formula & system & method & result & expt. \\
\hline
pyrochlore Ti$_{2}$La$_{2}$O$_{7}$ & - & LAK & calculated electronic band gap 3.54 eV & Ti2La2O7 (P21): optical gap 4.0 eV \\
FeI$_{2}$ (iron iodide) & sheet, biaxial strain ε$_{∥}$ = +1.2% & SevenNet-l3i5 (machine-learned potential) & elastic strain energy 1.692 meV atom⁻¹; average in-plane stress (tensile positive) 0.474 N/m & - \\